First-principles data

At the LAK level, Mg<sub>5</sub>Pt<sub>3</sub> in Cmmm (remark: doubtful: it includes the strain energy of another functional's geometry) shows a formation energy from the elements of -0.74 eV/atom.
According to GGA-PBEsol, MnNi<sub>4</sub>Ge<sub>6</sub> in I-42m has a formation energy from the elements of -0.13 eV/atom.